Simulation summary

| compound | symmetry | case | method | remark | result | experiment |
|---|---|---|---|---|---|---|
| ThB2 | P6/mmm | - | DFT-r2SCAN | - | bulk modulus B 156 GPa | - |
| InAuS2 | P42/m | - | HSE06+D3 | - | volume per atom 26.7 Å³ per atom | - |
| 4H-AlN | - | - | DFT-r2SCAN | - | ρ 3.27 g/cm3; energy above the lowest-energy combination of other phases 13 meV/atom; cohesive energy per atom 5.81 eV per atom | AlN (hexagonal, P63mc): density 3.25 g/cm³ (293 K), cohesive energy 5.8 eV per atom (atomization energy from thermochemical data at 298 K) |
| V3Ti2Sr2Ba4O16 | I4/mmm | (001) face | DFT-r2SCAN | - | r2SCAN molecular adsorption energy of H2O -0.90 eV | - |
| SrGeO3 | Pm-3m | - | DFT-r2SCAN | - | ionisation energy of a hydrogen-like donor 7.14 meV; effective Bohr radius of a hydrogenic donor 49.8 Å; effective static dielectric constant seen by a point charge 20.4 | - |
| YLiGe | Pnma | - | DFT-r2SCAN | - | ρ 4.66 g/cm3; energy above the lowest-energy combination of other phases 9 meV/atom; cohesive energy per atom 4.00 eV per atom; D(E_F) 0.12 per eV per atom | - |
| Ni(NO3)2 | P-1 | - | DFT-PBEsol | - | enthalpy of formation -0.47 eV per atom | Ni(NO3)2 (phase not stated): formation enthalpy -0.493 eV/atom |
| wurtzite-derived ZnSiN2 | - | - | DD-RSH-CAM with spin-orbit coupling | - | theoretical band gap 5.60 eV | - |
| Be4Zr2H3 | Pm | - | DFT-r2SCAN | - | net magnetic moment μ 0.00 μB/atom | - |
| Al2HgLi2S5 | C2221 | phosphorus at the sulfur position (P_S) | the study of a defect (r²SCAN, against HSE06's band edges) | - | defect formation energy at mid-gap under the most favorable growth conditions 1.95 eV | - |
| Mg2GeSiN4 | Pc | (010) face | DFT-r2SCAN | on (010), C next to Ge, H to N | r²SCAN co-adsorption energy of adjacent CH4 fragments -2.32 eV | - |
| Sn2Ti | Fddd | - | r²SCAN+rVV10 | - | energy above the lowest-energy combination of other phases 50 meV/atom; D(E_F) 0.39 per eV per atom | - |